Computed values

| Crystal | Symmetry | Method | Computed largest eigenvalue gap in the neighborhood of the Fermi level [eV] | Computed HOMO-LUMO gap [eV] |
|---|---|---|---|---|
| Cu4MnSi2S7 | P1 | GGA-PBEsol | 0.589 | 0.589 |